Computed values

A Hg substitutional on Zn in Ca$_{5}$Zn$_{2}$Al (Fmmm, orthorhombic) (substituted fraction x = 1/8) was studied in r2SCAN meta-GGA, where its substitution energy E$_{sub}$ equals -0.67 eV. A Cd substitutional on Bi in BiSb$_{5}$Te$_{9}$ (P3m1, trigonal) (substituted fraction x = 1/4) was studied in optB86b-vdW (remark: doubtful: it includes the strain energy of another functional's geometry), where its substitution energy E$_{sub}$ equals 0.21 eV. Within rVV10, a Lu substitutional on Hf in hafnium triselenide (P2$_{1}$/m, monoclinic) (substituted fraction x = 1/8) is found to have a substitution energy E$_{sub}$ of -0.08 eV. An Ag substitutional on Cu (site 2 of 3) in ScCu$_{2}$InO$_{4}$ (C2/m, monoclinic) (substituted fraction x = 1/8) was studied in r2SCAN meta-GGA, where its substitution energy E$_{sub}$ equals 0.63 eV. Within r2SCAN meta-GGA, an Ir substitutional on Ru in Ru$_{2}$FeAl (R$\bar{3}$m, rhombohedral) (substituted fraction x = 1/16) (remark: doubtful: it includes the strain energy of another functional's geometry) is found to have a substitution energy E$_{sub}$ of -0.62 eV. A Mg substitutional on Al (site 3 of 3) in InAl$_{3}$PAs$_{3}$ (Pmm2, orthorhombic) (substituted fraction x = 1/12) was studied in HSE06 hybrid DFT (remark: doubtful: it includes the strain energy of another functional's geometry), where its substitution energy E$_{sub}$ equals 1.18 eV. A Mg substitutional on Au in FrAu$_{3}$Se$_{2}$ (P$\bar{3}$m1, trigonal) (substituted fraction x = 1/18) was studied in r2SCAN+SOC, where its substitution energy E$_{sub}$ equals -0.02 eV. A Si substitutional on P (next to 4 In) in In$_{2}$AlN$_{2}$P (Pm, monoclinic) (substituted fraction x = 1/4) was studied in HSE06 hybrid DFT, where its substitution energy E$_{sub}$ equals 1.88 eV. Within DFT (PBEsol), an As substitutional on S in CdZn$_{3}$S$_{2}$Te$_{2}$ (P$\bar{4}$m2, tetragonal) (substituted fraction x = 1/8) is found to have a substitution energy E$_{sub}$ of 1.87 eV. Within r2SCAN+D4, a Se substitutional on B in w-boron nitride (substituted fraction x = 1/24) (remark: doubtful: it includes the strain energy of another functional's geometry) is found to have a substitution energy E$_{sub}$ of 14.93 eV. A Cd substitutional on Mn in L12 Mn$_{3}$Ge (Pm$\bar{3}$m, cubic) (substituted fraction x = 1/24) was studied in DFT (PBEsol), where its substitution energy E$_{sub}$ equals 1.53 eV. Within MACE-MPA-0+D3(BJ) (machine-learned potential), a Se substitutional on Cl in CsMgTlCl$_{6}$ (P312, trigonal) (substituted fraction x = 1/18) is found to have a substitution energy E$_{sub}$ of 2.30 eV. A Ti substitutional on Nb (next to 2 As and 4 P) in TaNb$_{3}$As$_{2}$P$_{2}$ (P1, triclinic) (substituted fraction x = 1/9) was studied in PET-OMat-S (machine-learned potential), where its substitution energy E$_{sub}$ equals -0.29 eV. Within r2SCAN meta-GGA, a Te substitutional on As (site 5 of 6) in Ga$_{4}$PAs$_{3}$ (Pm, monoclinic) (substituted fraction x = 1/12) (remark: doubtful) is found to have a substitution energy E$_{sub}$ of 1.40 eV. A La substitutional on Ba in Ba$_{4}$Ca$_{5}$ (I4/mmm, tetragonal) (substituted fraction x = 1/12) was studied in r2SCAN+SOC (remark: doubtful: it includes the strain energy of another functional's geometry), where its substitution energy E$_{sub}$ equals 0.49 eV. In substituting for W (6-fold site) in a sheet of WSTe (1 in 12) was studied in r2SCAN+D3(BJ), where its substitution energy E$_{sub}$ equals 2.94 eV. A Hf substitutional on Sc (site 3 of 3) in Sc$_{5}$Pt$_{4}$Sn (P4/mmm, tetragonal) (substituted fraction x = 1/20) was studied in PET-OMAD-S (machine-learned potential), where its substitution energy E$_{sub}$ equals 0.68 eV. Si substituting for Al (5-fold site) in Y3Ag3Al8 (C2/m) (1 in 16) was studied in DFT (PBEsol), where its substitution energy E$_{sub}$ equals 0.04 eV. A Ga substitutional on Ge (5-fold site) in LaCoGe$_{3}$ (I4mm, tetragonal) (substituted fraction x = 1/15) was studied in DFT (PBEsol), where its substitution energy E$_{sub}$ equals 0.12 eV. An As substitutional on Ge in CaMgGe (Pnma, orthorhombic) (substituted fraction x = 1/8) was studied in PET-OMat-S (machine-learned potential), where its substitution energy E$_{sub}$ equals -0.77 eV. A Ge substitutional on Al in CaNbIr$_{2}$Al (I$\bar{4}$m2, tetragonal) (substituted fraction x = 1/5) was studied in OFR2 (remark: doubtful: it includes the strain energy of another functional's geometry), where its substitution energy E$_{sub}$ equals 0.55 eV. Within DFT-LDA, a Pb substitutional on Sn (next to 3 Ge and 1 Si) in Sn$_{2}$Ge$_{7}$Si$_{7}$ (Pm, monoclinic) (substituted fraction x = 1/4) (remark: doubtful: it includes the strain energy of another functional's geometry) is found to have a substitution energy E$_{sub}$ of 0.72 eV. A Pb substitutional on In in Pd$_{3}$Cu$_{3}$In$_{2}$ (Pmmm, orthorhombic) (substituted fraction x = 1/8) was studied in BEEF-vdW, where its substitution energy E$_{sub}$ equals 1.02 eV. Within SevenNet-l3i5 (machine-learned potential), an Al substitutional on Fe in BaLa$_{2}$FeS$_{5}$ (I4/mcm, tetragonal) (substituted fraction x = 1/4) is found to have a substitution energy E$_{sub}$ of -1.42 eV.